Computed values

## CuMn15Se15Br (space group Cm, monoclinic)
HSE06 results
volume per atom: 25.8 A^3/atom

## aluminium arsenite (AlAsO3) (space group P6_322, hexagonal)
r2SCAN+rVV10 results
volume per atom: 12.3 A^3/atom